First-principles data

cubic Ru (elemental ruthenium) (Fm-3m, cubic), in biaxial tension in (110), equal strains in the plane, free along its normal; r²SCAN (remark: past the first instability in r2SCAN); strain energy at 4% biaxial strain 85.1 meV per atom; strain energy at 6% biaxial strain 181.1 meV per atom; strain energy at 8% biaxial strain 302.9 meV per atom; strain energy at 10% biaxial strain 443.6 meV per atom; strain energy at 12% biaxial strain 597.0 meV per atom; strain energy at 14% biaxial strain 758.1 meV per atom